Simulation summary

compound	symmetry	case	method	remark	result
reaction Ru(Me-amd)2(CO)2* → Ru(Me-amd)(CO)2* + Me-amd* on Ru(0001) precovered with 7.5 O per nm²	-	1.59 nm² cell, Me-amd: N,N'-dimethylacetamidinate	r2SCAN+rVV10//rev-vdW-DF2	the same calculation in rev-vdW-DF2 missed its lab check on clean surfaces' barriers; the barrier may be far too high, as the path may not begin at the reactant's lowest pose	activation barrier from the adsorbed reactant 1.86 eV; energy of the transition state relative to the gas-phase reactant -2.44 eV
α-cristobalite SiO2(101) with 4.9 single silanols per nm²	-	C atom (in C6H18BiClSbSi2; bonded to 3 H and Si; one of 6 alike) of the adsorbed product of the step O-BiCl2* + Sb(SiMe3)3 → O-BiCl(Sb(SiMe3)2)* + SiMe3Cl (earlier: BiCl3 binds at O-H and loses Cl as HCl), coverage 0.61 per nm²	r2SCAN ΔSCF on r2SCAN+rVV10 geometries	its lab check passed, but had no case like this; the product may have lower forms; less sure, as electrons probably drifted into a level that the hole pulls down	core-level C 1s binding energy (from the vacuum level of the adsorbate-free surface, calibrated to one measured line) 289.42 eV
Zn2SnO4 (P4122) with 3.12% of the O sites occupied by Cl (1.5×10²¹ cm⁻³)	-	ordered neutral dopants, site coordinated by 3 Zn + 1 Sn, undoped-host r2SCAN lattice, point symmetry 1, no SOC	LAK on r2SCAN geometries	the same calculation in HSE06 missed its lab check	calculated change in the band gap on doping (between the host-like band edges) 0.060 eV
CaF2 (calcium difluoride)	Fm-3m	V_{F}-V_{F} associate, charge 0, atom: F with 4 Ca at 2.33 to 2.41 Å, 2.6 Å from the defect	r2SCAN ΔSCF	such values missed their lab check, which had only other elements; less sure, as charge may have moved towards the hole	core-level F 1s binding-energy shift (relative to the perfect crystal) -0.25 eV; final-state (screening) part of the F 1s shift (relative to the perfect crystal) -0.36 eV
GaN in the flat-layer P6_3/mmc-type hexagonal structure (planarity imposed), with Zn on 4.17% and Sn on 4.17% of cation sites	-	fully relaxed Ga44Zn2Sn2N48 supercell, one special quasi-random structure	DFT-PBEsol	not checked against measurements	energy relative to the wurtzite phase 441.9 meV per formula unit
hydrolysis of the Si–O bond of Si(CH3)(OH)2-OH (a low-k organosilicate cluster model) in aqueous solution	-	alt. to lowest path found, associative mechanism, pure H₂O, 3 additional explicit H₂O	LC-ωPBE-D3(BJ)/SMD//B3LYP-D4	this method missed its lab check	Gibbs energy barrier at 25 °C (largest rise from the reactants or any minimum reached first) 116.1 kJ/mol
the gas-phase dissociative ionization e⁻ + ScEt3 → ScEt2⁺ (rearranged) + C2H5 + 2 e⁻	-	-	CCSD(T)//ωB97X-D3(BJ)	not checked against measurements	thermochemical threshold energy at 0 K 8.32 eV
HfSiO4	I41/amd	Al on Si's site next to interstitial H, charge -1, spin 1/2, about C1 symmetry, nucleus: O with 1 Si at 1.64 Å and 2 Hf at 2.10 to 2.32 Å, 1.92 Å from the atom with the most spin	PBEsol on HSE06 geometries	this charge is never the stable one	isotropic ¹⁷O hyperfine coupling a -51.4 MHz; axial ¹⁷O hyperfine coupling b (A∥ = a + 2b) -20.2 MHz; quadrupole coupling eQVzz/h of ¹⁷O -2.38 MHz; net spin on the atom (in its Voronoi cell) 0.120 electrons
amorphous In-Zn-O with In:Zn = 2:1	-	O atom (bonded to 3 In and 1 Zn; 2.90 Å from the defect) at interstitial H (charge -1; as H on metal; nearest metals In at 1.9 Å, In at 2.0 Å, In at 2.2 Å, In at 3.0 Å and Zn at 3.3 Å)	HSE06 on r2SCAN geometries	such values missed their lab check; a learned potential made the glass; usually not the lowest form at this charge; includes a lasting rearrangement of the glass	quadrupole coupling C_Q of ¹⁷O 0.84 MHz
monoclinic gallia	-	Li_{Ga}-Si_{Ga} associate, charge +1, spin 1, on the Ga site with 4 O at a mean 1.84 Å and the Ga site with 4 O at a mean 1.84 Å, about C1 symmetry, nucleus: Ga with 6 O at 1.91 to 2.09 Å, 2.0 Å from the atom with the most spin	DD-PBE0 on HSE06 geometries	the isotropic part lacks core polarization	isotropic ⁶⁹Ga hyperfine coupling a -37.2 MHz; axial ⁶⁹Ga hyperfine coupling b (A∥ = a + 2b) -0.35 MHz
InGaZnO4 (indium gallium zinc oxide)	P2/m	point defect W_{In}, Ga and Zn ordered in rows, charge +1, spin 1, on the In site with 6 O at a mean 2.19 Å, about C2h symmetry, nucleus: O with 1 Ga at 1.96 Å and 3 In at 2.19 to 2.23 Å, 3.94 Å from the atom with the most spin, mean of 4 alike	PBEsol on HSE06 geometries	sensitive to the k-mesh	isotropic ¹⁷O hyperfine coupling a -7.00 MHz; axial ¹⁷O hyperfine coupling b (A∥ = a + 2b) -0.70 MHz; quadrupole coupling eQVzz/h of ¹⁷O -1.38 MHz; net spin on the atom (in its Voronoi cell) 0.009 electrons
B-tantalum(V) oxide	-	point defect N_{i}	DD-RSH-CAM	a lower state may be missing; an unsure finite-size correction; this method missed its lab check	transition level above valence band (+5/+3) 2.41 eV; transition level below conduction band (+5/+3) 3.24 eV
zinc-blende gallium(III) arsenide	F-43m	C_{As}-Ga_{As} associate, most stable geometry for each charge state	DFT-r2SCAN	the spin is unsure	lowest principal value of the elastic dipole (positive if it expands the crystal) (charge +1, Fermi level at the valence band top) -13.1 eV; middle principal value of the elastic dipole (positive if it expands the crystal) (charge +1, Fermi level at the valence band top) -12.0 eV; highest principal value of the elastic dipole (positive if it expands the crystal) (charge +1, Fermi level at the valence band top) -1.9 eV
bare Mo(110)	-	band of the symmetric C-H stretch of CH3 bonded to three Mo (one mode per cell) at the reacting site before the step Me* → CH2* + H* (earlier: Me is adsorbed alone), 1.1 nm² cell	rev-vdW-DF2	-	mean length of the stretching bonds 1.130 Å
bare CoSi2(111), ending in a Si-Co-Si trilayer	-	ordered monolayer of the amine C10H6F17N (R-NH2 → RNH2*, R = 1H,1H,2H,2H-perfluorodecyl)	rev-vdW-DF2	not checked against measurements; a small difference, which magnifies errors	reaction energy per added molecule (on going from 2.34 to 2.73 per nm², negative if favourable) -1.2 eV; reaction energy per added molecule (on going from 2.73 to 3.28 per nm², negative if favourable) -0.5 eV
the transition state of the gas-phase silylation PtCl2(CO)2 + Si2Cl6 → Pt(SiCl3)Cl(CO)2 + SiCl4	-	singlet path	ωB97X-D3(BJ)	-	magnitude of the imaginary frequency 172 cm-1; total Hirshfeld charge on the first reactant's atoms 0.38 e
ZnO (P63mc) with Ta on 1.39% of the Zn sites (5.9×10²⁰ cm⁻³)	-	periodic array of neutral dopants, at the undoped r2SCAN lattice, site symmetry 3m, no spin-orbit coupling	TASK on r2SCAN geometries	not checked against measurements; another form is close in energy, and other methods may prefer it; one dopant per cell can't show mixed charge states	number of free electrons per dopant 1
F-43m InSb host with magnesium incorporated at 3.12% of the indium lattice positions (4.5×10²⁰ cm⁻³)	-	periodically arranged neutral impurities, cell dimensions from r2SCAN+rVV10 for the undoped crystal, no spin-orbit interaction	TASK on r2SCAN geometries	the same calculation in HSE06 missed its lab check	rise of the absorption edge 0.481 eV; optical effective mass of the holes 0.374 m_e; unscreened plasma energy 1.29 eV
HfZrO4	Pc	W on Hf's site next to a vacancy of Hf, polar orthorhombic phase, Hf and Zr in alternate (001) planes, charge -3, spin 1/2, about C1 symmetry, nucleus: W with 7 O at 1.82 to 2.32 Å, part of the defect and with the most spin	DD-PBE0 on HSE06 geometries	transition-metal guests' couplings missed their lab check; much of the isotropic part may be the PAW potential's error; the PAW potential made test molecules' isotropic parts too large; the orbital term is left out, and may be large; the isotropic part lacks core polarization	isotropic ¹⁸³W hyperfine coupling a -194 MHz
splitting of chemisorbed PF2 into adsorbed PF and a fluorine adatom on Si-terminated Mo5Si3(110)	-	-	rev-vdW-DF2	-	P-F distance in the transition state (breaking bond) 1.96 Å; magnitude of the transition state's imaginary frequency (rigid slab) 189 cm-1; net Bader charge on the adsorbate in the transition state -0.86 e; zero-point correction to the forward barrier -0.03 eV
amorphous In-Ga-Zn-O (In:Ga:Zn = 1:3:6)	-	O atom (bonded to 2 Ga and 1 Zn; 2.49 Å from the defect) at an O vacancy (charge +2; the missing O was bonded to 2 Ga and 1 Zn; nearest metals Ga at 1.6 Å, Ga at 2.0 Å, Zn at 2.4 Å, Ga at 3.3 Å and Zn at 3.3 Å)	DFT-r2SCAN	such values missed their lab check; a learned potential made the glass; includes a lasting rearrangement of the glass	quadrupole coupling C_Q of ¹⁷O 4.81 MHz; field-gradient asymmetry η 0.34
aqueous conversion of [Sc(H2PO4)2(H2O)4]⁺ (octahedral, singlet, ligand bound by 2 phosphoryl O, protonated at phosphoryl O ×4) to [Sc(H2PO4)2(H2O)5]⁺ (capped trigonal prismatic, singlet, ligand bound by 2 phosphoryl O, protonated at phosphoryl O ×4)	-	balanced by liquid water; ligand, in any protonation state: phosphate	PBE0-D3(BJ)/SMD//B3LYP-D4 with no outer waters	not checked against measurements	standard Gibbs energy change at 25 °C 12.8 kJ/mol
Pd2Si (dipalladium silicide)	P-62m	lanthanum diffusion by exchange with a vacancy, Pd sublattice, paired with V_Pd, rich limits at the elemental references or the onset of spontaneous vacancy formation, other compounds not considered	RPBE on r2SCAN geometries	the same calculation in r2SCAN missed its lab check; the whole cell distorts, so it may depend on the cell's size; diffusion in real samples may be far faster	activation energy of diffusion with equilibrium vacancies (Pd-rich) 2.18 eV; activation energy of diffusion with equilibrium vacancies (Si-rich) 1.18 eV
single Rh atom adsorbed on monolayer 1T-PtS2	-	-	r2SCAN+rVV10	-	distance to the nearest S atom (at its lowest site) 2.15 Å; height above the clean surface's outermost atom (at its lowest site) 1.07 Å; Bader charge (at its lowest site) 0.33 e; magnitude of its Hirshfeld spin moment (at its lowest site) 0.52 μB
sinoite (disilicon dinitride oxide)	-	point defect Sc_{Si}, charge -1, atom: N with 2 Si at 1.66 Å and 1 Sc at 2.00 Å, 2.0 Å from the defect	r2SCAN ΔSCF	such values missed their lab check	core-level N 1s binding-energy shift (relative to the perfect crystal) -2.00 eV; initial-state part of the N 1s shift (relative to the perfect crystal) -1.82 eV; final-state (screening) part of the N 1s shift (relative to the perfect crystal) -0.18 eV
structurally distorted (100)-oriented cubic TaN with a bare surface	-	surface Ta atom (bonded to 5 N, and to I of the adsorbate; 0.6 Å below the adsorbate-free surface's top heavy atom; one of 2 alike) beside reacted HI (split into I (on Ta) and H (on Ta)), θ = 0.65 nm⁻²	r2SCAN+rVV10	the thin slab distorts; the surface is metastable, as it has a lower form; other products may be lower	shortest bond length Ta-N 2.17 Å; longest bond length Ta-N 2.38 Å; bond length Ta-I (to the adsorbate) 2.97 Å
Si0.5Ge0.5(100) with OH bound to the Si and H bound to the Ge of every dimer, alternately on either side of the row	-	recoil ejection of GeH from the surface, kick along the outward normal to the group GeH as a whole, which has 1 Ge-Ge and 2 Ge-Si bonds to the surface and whose Ge lies 2.12 Å below the highest atom, 1.22 nm² cell at 0 K, one trajectory after a recoil of 8.166 eV, the departing fragment being the kicked atoms with any ligands that hung on them, less any that have broken away	r2SCAN molecular dynamics	-	kinetic energy of the departing fragment along the normal (at 144.74 fs) 0.77 eV; kinetic energy of the departing fragment along the normal (at 182.16 fs) 0.62 eV
AlN(0001) with 75% of the surface Al atoms terminated by OH and 25% by H2O, after adsorption of 8.0 HCl/nm²	-	removal of one surface atom as AlCl3(g), 1.00 nm^2 surface supercell	rev-vdW-DF2//r2SCAN+rVV10	not checked against measurements; a rebuilt layer, which a real surface needn't reach; an upper bound; the polar slab has an unscreened field; the starting surface has a lower form	removal energy (at the easiest site found, with any ligands taken from the surface) 2.88 eV
O₂Si-back-bonded Si dangling bond near the SiO2/Si(110) interface	-	1.4 Å into the amorphous SiO2 from interface 1, total charge 0, reaction: Si-H + NH3 → Si-NH2 + H2	r2SCAN+rVV10	one path at one site in one model; an end point may not be fully relaxed; the path dips below its start; not checked against measurements	energy of the initial state relative to the neutral passivated site alone and NH3 in the gas 0.58 eV
diamond-cubic germanium	Fd-3m	point defect Fe_{Ge}, at the measured lattice, charge -2, spin 2, about D2d symmetry, nucleus: Ge with 4 Ge at 2.44 to 2.46 Å, 3.97 Å from the atom with the most spin, mean of 8 alike	r2SCAN on HSE06 geometries	-	net spin on the atom (in its Voronoi cell) 0.022 electrons
Ru2Al3	I4/mmm	Sc on Al's site, the lowest of the inequivalent sites	DFT-r2SCAN	-	Bader charge of Sc 1.53 e; magnetic moment of Sc 0 μB; relaxation volume 6.6 Å³; shortest Sc-Ru distance 2.71 Å; shortest Sc-Al distance 2.81 Å
bare W(110) surface	-	ordered monolayer of the carboxylic acid C7HF5O2 (R-COOH → RCOO* + ½ H2, R = pentafluorophenyl)	optB88-vdW on rev-vdW-DF2 geometries	this kind of calculation missed its lab check; at one density or more, a carboxylate has bent over, and binds through its carbon too	packing density with the lowest energy per molecule (out of 2.83, 3.54 and 4.04) 4.04 molecules/nm²